First-principles data

* fluorinated wurtzite-phase ZnO(10-10) carrying 11.9 F/nm², Si atom (in Cl2HSi; bonded to H and 2 Cl, and to O of the surface) of reacted SiHCl3 (split into Cl2HSi (on O) and Cl (on Zn)), coverage 0.75 per nm²: r2SCAN ΔSCF on r2SCAN+rVV10 geometries (remark: not checked against measurements; the surface is metastable, as it has a lower form; other products may be lower) Si 2p3/2 core-level shift relative to Si bonded to H and 3 Cl in gas-phase SiHCl3 -0.04 eV, initial-state contribution to the Si 2p3/2 XPS shift relative to Si bonded to H and 3 Cl in the isolated SiHCl3 molecule 1.07 eV, final-state component of the Si 2p3/2 core-level shift (CLS) vs. Si bonded to H and 3 Cl in gas-phase SiHCl3 -1.11 eV